{"formula": "Al2CuAgO4", "sg": "P-6m2, no. 187", "xc": "r2SCAN", "conduction-band effective mass [m_0]": 0.78}
{"formula": "LaCuZnGa2", "sg": "I-4m2", "xc": "PBEsol", "C33 [GPa]": 131.6, "C44 [GPa]": 48.31, "ν (Hill average)": 0.280, "longitudinal sound velocity vl (polycrystalline) [km s⁻¹]": 4.547, "shear sound speed (polycrystalline) [km s⁻¹]": 2.514, "θD^el [K]": 315.9}
{"formula": "Ag2PbSe2", "sg": "P-3m1, no. 164", "xc": "PET-MAD-S 1.6 (machine-learned potential)", "incompressibility [GPa]": 52}
{"formula": "Mg3BN3 (magnesium boron nitride)", "sg": "P4/mmm, no. 123", "case": "(001) plane strained biaxially by +1.6%", "xc": "MS0", "E(ε) − E(0) [meV atom⁻¹]": 4.264, "mean in-plane stress σ∥ (positive = tensile) [GPa]": 4.341}
{"formula": "KMg4P3", "sg": "P4/mmm", "xc": "PET-MAD-S 1.6+D3(BJ) (machine-learned potential)", "C44 [GPa]": 5.39, "ν (Hill average)": 0.266}
{"formula": "ZnIn2GeN4", "sg": "I-4, no. 82", "xc": "PBEsol", "remark": "without LO-TO splitting", "ω_max(Γ) [cm-1]": 675}
{"formula": "ReHf", "sg": "Pm-3m, no. 221", "xc": "PBEsol", "cell volume per atom [Å³ per atom]": 17.0}
{"formula": "Zn4Au4Y2CaSr", "sg": "C2/m, no. 12", "case": "(001) plane strained biaxially by -1.2%", "xc": "r2SCAN", "cell volume per atom [Å³ per atom]": 22.0}
{"formula": "ZnAu2Cl4", "sg": "I-4, no. 82", "xc": "TM", "remark": "doubtful: it relaxed to a cell whose proportions differ from the given one's by over 8%", "conduction-band effective mass [m_0]": 0.30}
{"formula": "In5NP3As", "sg": "Imm2, no. 44", "xc": "LDA", "remark": "doubtful: it includes the strain energy of another functional's geometry", "ΔEf [eV atom⁻¹]": -0.11}
{"formula": "Sn2GePb5", "sg": "Pm", "case": "+4.5% biaxial strain in the (001) plane", "xc": "HSE03", "calculated bandgap [eV]": 0.00}
{"formula": "Si4Ge3Sn", "sg": "P3m1, no. 156", "xc": "r2SCAN", "ΔEf [eV atom⁻¹]": 0.08}